We ran DFT-LDA on a sheet of MoSTe [P63mc] (1 layer) and found that its calculated smallest direct gap is 1.516 eV.
We ran AM05 on the (0001) facet of intermetallic Al3Ni2 [R-3m, no. 166] (9.9 Å thick film) and found that its surface energy is 1.3 J/m².
We ran AM05 on an In substitutional on Li in intermetallic LiAuSn2 [P-3m1, no. 164] (substitution level 1/9) (remark: doubtful: it includes the strain energy of another functional's geometry) and found that its substitution energy is 0.7 eV.
We ran DFT (PBE) on the (100) facet of hafnium iridium silicide HfIrSi2 [Pmn2_1, no. 31] (6.1 Å thick film) and found that its work function is 4.4 eV.
We ran r2SCAN+D3(BJ) on the titanium molybdenum tantalum sulfide TiMo2TaS8 [Pmm2, no. 25] and found that its density of states within about 0.4 eV of the Fermi level is 0.446 states/eV per atom.
When a neutral H interstitial in M'-YTaO4 [P2/c] (24-atom cell) is calculated with RPBE, the net spin moment of the cell is 1 μB and the largest spin moment on one atom is 0.438 μB.
We ran DFT (PBE) on TiTaSi4 [Amm2] and found that its volume is 15 Å³ per atom.
We ran r2SCAN+D4 on a sheet of BiSbTe3 [R3m, no. 160] (number of layers: 2) (remark: doubtful) and found that its electron affinity is 4.3 eV.